Calculated properties

- amorphous InGaZnO4 of low density (5.24 g/cm³), O atom (neighbours Ga at 1.84 Å (which has 4 O), Ga at 1.97 Å (5 O), Zn at 2.03 Å (5 O), In at 2.64 Å (5 O); 2.25 Å from the defect) at an O vacancy (charge +2; the missing O was bonded to 1 In and 2 Ga; nearest metals Ga at 2.0 Å, In at 2.6 Å, Zn at 2.8 Å, Ga at 2.8 Å and Ga at 3.2 Å), 1 eV broadening, energy scale calibrated to ZnO's measured peak: r2SCAN with half a core hole (remark: such values missed their lab check; a learned potential made the glass; includes a lasting rearrangement of the glass) oxygen K-edge XAS onset (0.25 Mb cross-section threshold) 532.31 eV, center of gravity of the O K-edge absorption from 528 to 548 eV 539.11 eV, oxygen K-edge absorption peak energy (1st of 3 peaks) 534.2 eV, E$_{peak}$ (O K-edge XAS, 2nd of 3 peaks) 538.1 eV, oxygen K-edge NEXAFS peak position (3rd peak out of 3) 540.4 eV